Calculated properties

Formula, Method, Remark, Result
"B for Si in plane 1 (site 1, with 1 Ti, 1 Ge and 3 Si as neighbours) at a contact of amorphous Ti0.50(Si,Ge)0.50 on Si0.5Ge0.5, wide sample 9", r2SCAN, -, volume increase due to the dopant -10.2 Å³; energy remaining after the dopant is removed 0.00055 eV; magnitude of the volume change remaining once the dopant is removed 0.23 Å³
"O-segregated Σ3(111) Mo GB (2-fold cell, interstitial site 1)", r2SCAN, -, segregation energy per defect -2.65 eV; grain boundary formation energy 0.83 J/m2; GB excess volume 0.395 Å; specific resistance 0.77 fΩ m²
oxygen on +1%-strained Pd_ML/Ir/Rh(111), "r²SCAN (our DFT code, free layers: 2, k points: 12, layers: 4)", -, "ΔE_ads(O, θ = 1/4 ML) -1.21 eV"
"Si-site B at the junction of amorphous Ti₀.₅₀Si₀.₅₀ with Si (sample no. 14, layer 1, site no. 3, local environment: 4 Ti, 2 Si)", "r²SCAN (VASP, unrelaxed, k points: 4)", -, bulk-to-site segregation energy -0.14 eV; change in electron Schottky barrier height 0.06 eV
a Σ5(310) grain boundary in Mo with S in hole 1 and S in hole 2, "LDA (CP2K, on a learned potential's structure)", -, specific resistance 1.845 fΩ m²
O/Lu(0001), the mean of r²SCAN and BEEF-vdW, may be unconverged, work function shift at 1/4 ML coverage 0.12 eV
SiF₂-loss channel of F₂(H₃SiO)Si–SiF₃, MP2 (Psi4), -, reaction energy ΔE 1.215 eV
O on Ru(0001) exposed to 100 L O₂ at 300 K, kinetic Monte Carlo on r²SCAN (VASP), -, oxygen coverage 0.64 ML
"Ge hopping along O-Sn(for Si⁴⁺)-O at a Si(110)/SiO2 interface, model D (around 16: Si-O-Si 129° and 152°) at +2.0% strain", HSE06, -, energy of formation relative to the atom in the silicon crystal 1.29 eV; hop reaction energy (EFS − EIS) 0.230 eV
a Σ7(123) grain boundary in Rh with H in hole 1 and S in hole 3 and H for its roomy atom and P for its tight atom, "r²SCAN+rVV10 (VASP, on a learned potential's structure, coarse mesh)", -, segregation energy per defect -0.91 eV
"Mg migration along the O–Sn–O pathway (Sn substituted for Si⁴⁺) at the Si(110)/SiO₂ interface (model B, around site 20, Si–O–Si angles of 138° and 142°)", "r²SCAN (VASP, relaxed, arrangements: 3)", -, energy of formation relative to the atom in the silicon crystal -6.03 eV
Σ27(552) Mo GB with C_i in cavity 1, r2SCAN, -, segregation energy per defect -2.02 eV; grain boundary formation energy 1.38 J/m2; GB excess volume 0.319 Å
formation of H₃Si–AlH–NHSiH₃ from AlH and H₃Si–NHSiH₃ by insertion, CCSD(T) at the basis limit, -, binding energy (BE) of the intermediate complex 41.79 kJ mol⁻¹; insertion barrier height 38.13 kJ mol⁻¹; overall reaction energy -168.43 kJ mol⁻¹
"Sn-on-Si defect in atomic layer 2 (site 1, next to 4 Si atoms) of the Si/amorphous Ti₀.₅₀Si₀.₅₀ junction, sample 1", r2SCAN, -, volume increase due to the dopant 7.61 Å³; energy remaining after the dopant is removed 0.00032 eV; magnitude of the volume change remaining once the dopant is removed 0.022 Å³
Mo Σ3(112) grain boundary with a vacancy at the loose site (2-fold supercell), "r²SCAN (our DFT code, on a learned potential's structure)", -, specific resistance 0.899 fΩ m²
oxygen on Ir_ML/Ru/Os(0001), "r²SCAN (our DFT code, free layers: 3, k points: 12, layers: 7)", -, "ΔE_ads(O, 1/2 → 1 ML) -0.31 eV"